First-principles data

With r2SCAN+rVV10, we obtain for the body-centered cubic molybdenum (110)/tetragonal Ti5Se4 (110) interface a work of separation W_sep of 2.28 J/m², a shortest film–substrate distance of 2.51 angstrom and a work function difference (Mo minus Ti5Se4) of 0.988 eV.
With r2SCAN+rVV10 with HSE06 band edges, we obtain for hexagonal hafnium diboride (0001) on top of MgAgAs-type HoAuSn (110) (remark: this method failed a lab check: a barrier's change between two metals on one substrate; 4f levels left out) an n-type Schottky barrier of 0.0695 eV and a p-type Schottky barrier of -0.0293 eV.